Computed values

Compound & Case & Theory & Remark & Result \\
\hline
Br/Si(100)-(2×1) (two Br per dimer, one on each atom) & one impact of a neutral 15 eV Ar atom, incident along the normal, aimed at a point 0.1 Å from the middle of the widest gap between the top atoms, on a line that passes 1.90 Å from Si 1.2 Å below the top and 0.15 Å from Si 2.5 Å below the top, slab at 0 K & PBEsol on r2SCAN geometries & not checked against measurements; a longer run might end differently; one trajectory, not a mean; too near zero to tell its sign & lasting energy change (of the relaxed slab holding the Ar and whatever left it, at rest, over the untouched slab and the free projectile) -0.05 eV \\
fluorinated (-111) facet of m-HfO2 carrying 18.3 F per nm² & one impact of a neutral 25 eV Ar atom, incident along the normal, aimed at a point 0.1 Å from the highest Hf atom, on a line that passes 0.54 Å from F 1.8 Å above the top and 0.10 Å from Hf at the top, slab at 0 K & PBEsol on r2SCAN geometries & not checked against measurements; one trajectory, not a mean & ΔE from the pre-impact slab and free projectile to the relaxed slab and everything that left it, at rest 1.24 eV \\